DFT results

When Ir2Cu3 (C2/m) is calculated with OFR2, the density of states within about 0.4 eV of the Fermi energy is 0.654 states/eV per atom.

When Cs2PbCl2At2 (I4/mmm) (at 1.5 GPa) is calculated with BEEF-vdW, the calculated Eg (direct) is 2.461 eV.

We ran DFT-PBEsol on In4AlAs4Sb (R3m) and found that its lowest optical phonon frequency at Γ (imaginary shown as negative) is 30.19 1/cm.

When Re2As3P5 (P1) is calculated with DFT-PBEsol, the formation energy is -0.19 eV per atom.